1. MnNi (space group P4/mmm, No. 123): BLYP net magnetization 0.0 Bohr magnetons per atom
2. W$_2$ZnCdO$_8$ (space group P2, No. 3): DFT-PBEsol volume per atom 12 Å³ per atom
3. PtZrS$_2$Se$_2$ (space group P$\bar{3}$m1, No. 164): PBE+D3(BJ) density of states N(E) averaged over approximately E$_F$ ± 0.2 eV 0.122 states/eV per atom
4. Co$_3$Hf$_3$GeSi$_2$ (space group P$\bar{6}$2m, No. 189): WC density of states N(E) averaged over approximately E$_F$ ± 0.2 eV 0.674 states/eV per atom, spin polarization near the Fermi level 0.71 %, maximum local spin moment 0.151 μB
5. NiPtCoAl (space group Pmmm, No. 47), +1% uniaxial strain along [001]: DFT-PBEsol volume per atom 12 Å³ per atom
6. MgCd$_2$SSe$_2$ (space group I$\bar{4}$m2, No. 119): DFT-PBE calculated smallest direct gap 1.274 eV
7. Ge$_2$BC$_2$ (space group I4/mmm, No. 139): RPBE volume per atom 13 Å³ per atom
8. hexagonal BN, -2.4% uniaxial strain along [11-20]: DFT-PBE (remark: doubtful) m$_h$* (harmonic average over directions) 0.952 m₀